DFT results

Q: What does r2SCAN give for RuSi (ruthenium monosilicide) (Pm-3m) (in biaxial tension in (111), equal strains in the plane, free along its normal) (remark: past the first instability in r2SCAN)?
A: The in-plane normal stress σ_[1-10] at σ_max (+ for tension) is 36.2 GPa, the in-plane normal stress σ ⊥ [1-10] at σ_max (+ for tension) is 36.2 GPa, the minimum Ru–Si distance at maximum stress among atoms that are neighbors in the unstrained crystal is 2.32 Å, the length of the longest original Ru–Si bond at the stress maximum is 2.96 Å, the shortest interatomic distance d(Ru–Ru) at the highest stress for pairs that were neighbours before straining is 3.25 Å and the length of the longest original Ru–Ru bond at the stress maximum is 3.25 Å.

Q: What does r2SCAN give for Ru (ruthenium metal) (Fm-3m) (in uniaxial strain normal to (110), lateral lattice held) (remark: run without spin, though a magnetic state lies lower at the highest stress; past the first instability in r2SCAN)?
A: The in-plane normal stress σ_[001] at σ_max (+ for tension) is 28.9 GPa, the in-plane normal stress σ ⊥ [001] at σ_max (+ for tension) is 16.8 GPa, the shortest interatomic distance d(Ru–Ru) at the highest stress for pairs that were neighbours before straining is 2.68 Å and the length of the longest original Ru–Ru bond at the stress maximum is 3.24 Å.